Pd diffusion along the Σ11 symmetric tilt grain boundary of fcc Ir with boundary plane (113) and tilt axis [1-10] | RPBE (remark: the same calculation in r2SCAN missed its lab check) | segregation energy from the Ir lattice interior, most stable bulk site as reference (negative = stable segregation): -0.23 eV